Simulation summary

Ir on free-standing 1L h-BN with a V_B under +4% biaxial strain (tensile), saddle-point geometry for through-sheet diffusion | r2SCAN+rVV10 | atom-to-midplane distance of the sheet: 0.00 Å | Ir Bader charge: 0.93 e | m_Hirshfeld(Ir): 0.00 μ_B | net spin magnetization: 0 μ_B | nearest-neighbour Ir–N distance: 1.84 Å | sheet deformation energy: 0.41 eV
single Au atom on free-standing monolayer 1H-WS₂ with a single W vacancy, at its landing site | r2SCAN+rVV10 (remark: this method missed its lab check) | atom-to-midplane distance of the sheet: 0.57 Å
In adatom on free-standing graphene with a hexavacancy (one six-membered ring missing) whose 6 rim atoms are replaced by O, at its landing site | r2SCAN+rVV10 (remark: this method missed its lab check) | atom-to-midplane distance of the sheet: 0.45 Å
one Sb atom on a free-standing graphene membrane from which one C atom has been removed, at its landing site | r2SCAN+rVV10 (remark: this method missed its lab check) | atom-to-midplane distance of the sheet: 1.60 Å
Co on free-standing 1L h-BN with a V_B whose 3 under-coordinated rim atoms are replaced by O, at its landing site | r2SCAN+rVV10 (remark: this method missed its lab check) | atom-to-midplane distance of the sheet: 1.63 Å
single Cr atom on freestanding 1H-phase MoS₂ monolayer with both S atoms removed from each of two neighbouring columns, saddle-point geometry for through-sheet diffusion | r2SCAN+rVV10 | atom-to-midplane distance of the sheet: 0.34 Å | Cr Bader charge: 0.74 e | m_Hirshfeld(Cr): 2.09 μ_B | net spin magnetization: 2 μ_B | nearest-neighbour Cr–Mo distance: 2.28 Å | nearest-neighbour Cr–S distance: 2.37 Å
one Sb atom on free-standing pristine hexagonal bilayer SiO2, where it lands | r2SCAN+rVV10 (remark: this method missed its lab check) | atom-to-midplane distance of the sheet: 5.08 Å
one Bi adatom on free-standing monolayer 1H-MoS₂ with three vacant S columns around one ring, saddle-point geometry for through-sheet diffusion | r2SCAN+rVV10 | atom-to-midplane distance of the sheet: 0.00 Å | Bi Bader charge: -0.57 e | m_Hirshfeld(Bi): 0.00 μ_B | net spin magnetization: 1 μ_B | nearest-neighbour Bi–Mo distance: 2.57 Å | sheet deformation energy: 3.32 eV
single Mg atom on freestanding 1T-ZrS₂ monolayer with two S vacancies at nearest sites on opposite faces, saddle-point geometry for through-sheet diffusion | r2SCAN+rVV10 | atom-to-midplane distance of the sheet: 0.19 Å | Mg Bader charge: 1.49 e | nearest-neighbour Mg–S distance: 2.45 Å | nearest-neighbour Mg–Zr distance: 2.89 Å | sheet deformation energy: 1.46 eV
one Cu atom on free-standing monolayer 1T-PtSe2 with two Se vacancies, one in each face and as close as they can be, where it lands | r2SCAN+rVV10 (remark: this method missed its lab check) | atom-to-midplane distance of the sheet: 1.26 Å
Mo/h-BN (one Mo atom, pristine unsupported monolayer), saddle-point geometry for through-sheet diffusion | r2SCAN+rVV10 | atom-to-midplane distance of the sheet: 0.74 Å | Mo Bader charge: 1.00 e | m_Hirshfeld(Mo): 0.08 μ_B | net spin magnetization: 0 μ_B | nearest-neighbour Mo–N distance: 1.94 Å | nearest-neighbour Mo–B distance: 1.98 Å
lone Al atom on a free-standing graphene membrane with a divacancy, 4 of its perimeter carbon atoms being replaced by O, at the site with the largest binding energy | r2SCAN+rVV10 | atom-to-midplane distance of the sheet: 0.78 Å | Al Bader charge: 1.76 e | m_Hirshfeld(Al): 0.65 μ_B | net spin magnetization: 1 μ_B | nearest-neighbour Al–O distance: 1.75 Å | nearest-neighbour Al–C distance: 1.98 Å
one Pd atom on free-standing graphene with a divacancy, where it lands | r2SCAN+rVV10 (remark: this method missed its lab check) | atom-to-midplane distance of the sheet: 0.66 Å
one Fe atom on free-standing single-layer h-BN with a tetravacancy (one N and its three neighbours) having 6 H-terminated rim atoms, one H each, saddle-point geometry for through-sheet diffusion | r2SCAN+rVV10 | atom-to-midplane distance of the sheet: 0.00 Å | Fe Bader charge: 0.21 e | m_Hirshfeld(Fe): 3.45 μ_B | net spin magnetization: 4 μ_B | nearest-neighbour Fe–N distance: 2.11 Å | sheet deformation energy: 0.79 eV
one Li atom adsorbed on 4% biaxially tensile-strained free-standing pristine monolayer h-BN, saddle-point geometry for through-sheet diffusion | r2SCAN+rVV10 | atom-to-midplane distance of the sheet: 0.03 Å | Li Bader charge: 0.81 e | m_Hirshfeld(Li): 0.05 μ_B | net spin magnetization: 1 μ_B | nearest-neighbour Li–N distance: 1.61 Å | nearest-neighbour Li–B distance: 1.73 Å
Na adatom on freestanding h-BN monolayer with a one-ring, six-atom pore, 6 rim atoms each bonded to one H, at its landing site | r2SCAN+rVV10 (remark: this method missed its lab check) | atom-to-midplane distance of the sheet: 3.14 Å
single Zn atom on freestanding 1T-SnS₂ monolayer with two S vacancies at nearest sites on opposite faces, saddle-point geometry for through-sheet diffusion | r2SCAN+rVV10 | atom-to-midplane distance of the sheet: 0.38 Å | Zn Bader charge: 0.29 e | m_Hirshfeld(Zn): 0.00 μ_B | net spin magnetization: 0 μ_B | nearest-neighbour Zn–Sn distance: 2.45 Å | sheet deformation energy: 1.95 eV
isolated Y atom on substrate-free 1H-TaS₂ single layer with a through-thickness S divacancy, one S atom missing from each face at the same lateral site, at its landing site | rev-vdW-DF2 (remark: the same calculation in r2SCAN+rVV10 missed its lab check) | atom-to-midplane distance of the sheet: 2.52 Å
single Bi atom on free-standing graphene with a three-atom vacancy, at its landing site | r2SCAN+rVV10 (remark: this method missed its lab check) | atom-to-midplane distance of the sheet: 1.34 Å
one Li atom on unsupported 1H-MoS₂ monolayer at 2% biaxial tensile strain with a closest pair of S vacancies split between the two faces, saddle-point geometry for through-sheet diffusion | r2SCAN+rVV10 (remark: the path crosses beside the opening) | atom-to-midplane distance of the sheet: 0.00 Å | Li Bader charge: 0.81 e | m_Hirshfeld(Li): 0.00 μ_B | net spin magnetization: 1 μ_B | nearest-neighbour Li–Mo distance: 2.21 Å | nearest-neighbour Li–S distance: 2.32 Å
one Ir atom on free-standing pristine monolayer 1H-WSe2, at 2% biaxial tension, at its deepest site | r2SCAN+rVV10 | atom-to-midplane distance of the sheet: 0.00 Å | Ir Bader charge: -0.21 e | m_Hirshfeld(Ir): 0.08 μ_B | net spin magnetization: 1 μ_B | nearest-neighbour Ir–Se distance: 2.41 Å | nearest-neighbour Ir–W distance: 2.42 Å
one Ru atom on free-standing pristine graphene, at the transition state for passing through | r2SCAN+rVV10 | atom-to-midplane distance of the sheet: 0.01 Å | Ru Bader charge: 0.89 e | m_Hirshfeld(Ru): 0.60 μ_B | net spin magnetization: 2 μ_B | nearest-neighbour Ru–C distance: 1.92 Å | sheet deformation energy: 13.89 eV
single Re atom on freestanding 1H-phase MoS₂ monolayer with both S atoms removed from each of two neighbouring columns, at the site with the largest binding energy | r2SCAN+rVV10 | atom-to-midplane distance of the sheet: 0.35 Å | Re Bader charge: 0.14 e | m_Hirshfeld(Re): 0.31 μ_B | net spin magnetization: 1 μ_B | nearest-neighbour Re–S distance: 2.31 Å | nearest-neighbour Re–Mo distance: 2.45 Å
Ti single atom on suspended monolayer h-BN containing a four-atom vacancy cluster (B + 3 nearest neighbours), saddle-point geometry for through-sheet diffusion | r2SCAN+rVV10 (remark: the top is a crossing of two electronic states) | atom-to-midplane distance of the sheet: 0.29 Å | Ti Bader charge: 1.22 e | m_Hirshfeld(Ti): 1.68 μ_B | net spin magnetization: 0 μ_B | nearest-neighbour Ti–B distance: 2.34 Å | sheet deformation energy: 0.12 eV